Simulation summary

Within DFT-r2SCAN, one carbon atom introduced into the amorphous MoN structure (in one cell, at the highest saddle of the easiest endless path, with nearby atoms Mo 1.91, N 1.95, Mo 2.07, Mo 2.22 Å away) (remark: a learned potential made the glass) is found to have a magnitude of the imaginary mode of C in a rigid host, lowest of three modes of 341 cm^-1, a rigid-host ν_vib(C) for the middle of the three modes of 397 cm^-1 and a frequency of the highest of three localized C vibrations with the host held fixed of 798 cm^-1.